{"formula": "O6TaV2", "sg": "Amm2", "xc": "r2SCAN+U", "magnetic moment per atom [μB/atom]": 0.33}